We ran TASK on r2SCAN geometries on F-43m AlAs containing 3.4×10²⁰ cm⁻³ of Zn_Al defects (1.56% of Al sites) (periodic array of neutral dopants, at the undoped r2SCAN lattice, no spin-orbit coupling) (remark: the same calculation in HSE06 missed its lab check) and found that its computed change in the band gap (undoped host with as many holes in jellium) is 0.014 eV, its optical effective mass (undoped host with as many holes in jellium) is 0.540 m_e and its unscreened plasma energy (undoped host with as many holes in jellium) is 0.934 eV.

We ran r2SCAN+rVV10 on the band of the antisymmetric Hf-Cl stretch of Cl bonded to Hf (mixed with the skeletal bend at Hf bonded to two Cl and three O; 2 modes per cell) at the reacting site after the step O-HfCl3* + iPrOH → O-HfCl2(OiPr)* + HCl (earlier: HfCl4 binds at O-H and loses Cl as HCl) on α-cristobalite SiO₂(101) surface with 4.9 single silanol groups per nm² (1.6 nm² cell) (remark: such values missed their lab check in r2SCAN+rVV10; the product may have lower forms; less sure, as it couples to atoms that were held) and found that its harmonic wavenumber (intensity-weighted mean) is 345 cm-1 and its harmonic wavenumber with D in place of H is 335 cm-1.

When the Si_Al-Ca_Al complex in corundum (alumina) (charge +1, spin 1/2, about C1 symmetry, nucleus: Al with 6 O at 1.80 to 2.01 Å, 2.0 Å from the atom with the most spin) is calculated with HSE06 (remark: the isotropic part lacks core polarization), the isotropic ²⁷Al hyperfine coupling a is -14.8 MHz and the axial ²⁷Al hyperfine coupling b (A∥ = a + 2b) is 0.57 MHz.

When the first intermediate in the aqueous cleavage of the Si-O bond of Si(OH)2-O in the ring Si(OH)2O(SiH2O)2 (a cluster model of strained SiO2) by H3PO4 with H3O⁺ (3 further explicit waters, etchant at 1 mol/L, its parts already together, associative path; at this point: adduct) is calculated with ωB97M-V/SMD//B3LYP-D4, the Si-O Wiberg bond order (bond to the leaving group) is 0.68, the intrinsic atomic orbital charge on the central Si is 1.86 e and the intrinsic atomic orbital charge on the leaving O is -1.01 e.